{"formula": "Ag3PtCu2Al2", "sg": "Fmmm", "xc": "r2SCAN+SOC", "remark": "doubtful: the cell and its end members may not have kept one structure", "mixing energy relative to Pt2CuAl and Ag2CuAl in the P4/mmm structure [meV atom⁻¹]": 12.79}